[rVV10] CdI2-type MgI2 (P-3m1), nanosheet, 1 monolayer: electron affinity = 3.00 eV
[PBE0@PBE] rhombohedral ordered GaTe0.5Se0.5 (R3m), nanosheet, 3L (remark: doubtful): electron affinity = 3.33 eV
[PBE+D4] beta-GaSe, nanosheet, 3L: electron affinity = 4.16 eV; vs experiment: GaSe (phase not stated): electron affinity = 3.35 eV
[HSE06@PBE] SnSe2 (I-42d), (110) surface, 22.3 Å film: electron affinity = 4.83 eV; vs experiment: SnSe2 (P-3m1): electron affinity = 5.18 eV (n-type)
[WC] tetragonal CuAlTe2 (I-42d), (110) slab, film thickness 6.4 Å: electron affinity = 4.69 eV
[r2SCAN] rhombohedral In3Ga2P2As3 (R3m), (11-20) slab, film thickness 6.2 Å: electron affinity = 4.56 eV
[rev-vdW-DF2] monoclinic ordered Hf0.75Ti0.25S2 (P2/m), nanosheet, 2L: electron affinity = 5.80 eV
[PBE+D3(BJ)] tetradymite-type Bi2Se2Te, nanosheet, 2L: electron affinity = 4.78 eV
[vdW-DF-C09] trigonal ordered Sc0.5Ga0.5N (P3m1), (11-20) slab, film thickness 5.1 Å: electron affinity = 2.85 eV
[vdW-DF-C09] litharge (PbO), nanosheet, 1 monolayer: electron affinity = 1.78 eV
[PBEsol] wurtzite MgSe, (10-10) slab, film thickness 18.3 Å: electron affinity = 3.73 eV
[PBEsol+D3] gamma-CsPbBr3, (010) slab, film thickness 7.0 Å: electron affinity = 3.01 eV
[PBE+D3(BJ)] 3R-WS2 (R3m), sheet, 4 layers (remark: doubtful): electron affinity = 3.91 eV
[r²SCAN+rVV10] AlAs, (10-10)-cut slab, thickness ~14 Å, N replacing the outermost As atoms: electron affinity = 3.58 eV
[LDA] rock-salt PbSe, (001) slab, film thickness 12.4 Å: electron affinity = 3.84 eV; vs experiment: PbSe (Fm-3m): electron affinity = 4.2 eV
[LDA] monoclinic BiInSe3 (C2/m), nanosheet, 1 monolayer: electron affinity = 5.29 eV
[HSE06@PBE] rhombohedral MoS2, nanosheet, 2L (remark: doubtful): electron affinity = 3.78 eV; vs experiment: MoS2 (P63/mmc): electron affinity = 4 eV
[HSE06@PBE] lonsdaleite Si, (0001) slab, d_slab = 9.5 Å, hydrogen termination: electron affinity = 3.45 eV
[PBE] PbGeSSe (Pmn21), (010) surface, 11.5 Å film: electron affinity = 2.86 eV
[SCAN] Sn2PbGeSe4, nanosheet (remark: doubtful): electron affinity = 3.20 eV
[PBEsol] monoclinic Zn3STe2 (Cm), (010) slab, film thickness 18.9 Å: electron affinity = 4.08 eV
[r2SCAN] chalcopyrite AgGaSe2, (110) slab, film thickness 6.3 Å: electron affinity = 4.35 eV
[PBE] tetragonal HfGeO4 (I4_1/a), (001) slab, film thickness 10.5 Å: electron affinity = 3.96 eV
[PBEsol] tetragonal Al2GaAs3 (I-4m2), (100) slab, film thickness 6.0 Å: electron affinity = 5.05 eV